DFT results

| Crystal | Space group | Case | Functional | Remark | ¹⁹⁹Hg principal hyperfine constant A<sub>1</sub> (smallest in magnitude) [MHz] | Intermediate-magnitude principal value of the ¹⁹⁹Hg hyperfine tensor [MHz] | Largest-magnitude principal value of the ¹⁹⁹Hg hyperfine tensor [MHz] |
|---|---|---|---|---|---|---|---|
| 4H-SiC | P63mc | Hg on Si's site, 4H polytype, charge 0, spin 1, on the hexagonal site of Si, about Cs symmetry, nucleus: Hg with 4 C at 2.12 to 2.21 Å, part of the defect, 2.21 Å from the atom with the most spin | HSE06 | the isotropic part lacks core polarization | -881 | -882 | -1167 |